The (010) surface of RbSb (space group P21/c) (10.7 Å film) was studied in DFT-r2SCAN, where its surface formation energy equals 0.3 J/m2.
Within r2SCAN+rVV10, the (100) surface of PtPd3Ni4 (space group I4/mmm) (7.5 Å film) is found to have a net magnetic moment μ of 0.7 Bohr magnetons per atom.
a KSrBi(10-10) slab (space group No. 194) (film thickness 10.2 Å) was studied in DFT-PBEsol, where its surface formation energy equals 0.8 J/m2.
a Co₂NiAl₅(100) slab (space group No. 107) (film thickness 5.9 Å) was studied in HSE12, where its near-Fermi-level density of states (DOS, window half-width ≈ 0.2 eV) equals 0.353 states/eV per atom.
A sheet of CdSn2S3 (space group Imm2) (2 layers) was studied in DFT (LDA), where its computed minimum direct band gap equals 0.857 eV.
Within TM, the (110) surface of ZrAuZn2 (space group Fm-3m) (4.5 Å film) (remark: doubtful: it includes the strain energy of another functional's geometry) is found to have a surface formation energy of 1.5 J/m2.
Mn substituting for Cu in BeCu2SiTe4 (space group I-42m) (1 in 8) was studied in DFT-HSE06 (remark: doubtful: the moment doesn't fit the electron count, so bands are partly filled on this k-mesh), where its computed max. energy gap near EF equals 0.583 eV, its computed energy separation between the highest filled and lowest empty states equals 0.000 eV, its total magnetization of the cell equals 4.5 μ_B and its largest on-site spin moment equals 4.537 μ_B.
Within optB86b-vdW, a neutral Ga-on-In antisite in Ti2Pd2InGa (space group P-6m2) (36-atom cell, from the pure elements) (remark: doubtful: it includes the strain energy of another functional's geometry) is found to have a ΔEf of -0.8 eV.